First-principles data

When cubic ordered Ta0.75Nb0.25Co3 [Im-3m] is calculated with MS1 (remark: doubtful: it includes the strain energy of another functional's geometry), the TaCo3–NbCo3 mixing energy (Pm-3m endmembers as reference) is 0.483 meV/atom.